amorphous SiO2 with 4.1 × 10¹⁴ OH groups/cm², reaction O-Si(NCO)3* + H2O → O-Si(NCO)2(OH)* + HNCO (co-reactant's ligand exchange; following O-H* + Si(NCO)4 → O-Si(NCO)3* + HNCO; the grafted Si is bonded to one O of the surface), in-plane supercell area of 1.45 nm² by rev-vdW-DF2//r²SCAN+rVV10 (remark: not checked against measurements; one patch of a glass that a learned potential made) => binding energy of the reactant to the surface (negative if bound) -0.51 eV, ΔE from infinitely separated reactants to infinitely separated products -0.23 eV, ΔE_rxn from separated reactants to products still adsorbed on the surface -0.93 eV, energy required to desorb the gaseous product 0.70 eV
Ge(111), with one H on each top Ge atom, etch step Br2(g) → Br (on a further Ge) + Br (on a further Ge), with the surface's Ge-Ge and Ge-Ge parted, and Ge-H formed (the first reaction of Br2 near the Ge-Ge back bond of (*Ge)GeBr3), 1.25 nm² cell by r²SCAN+rVV10 (remark: not checked against measurements) => adsorption energy ΔE_ads of the unreacted species (more negative = more strongly bound) -0.42 eV, relative energy of the product (separated reactants = 0) -0.28 eV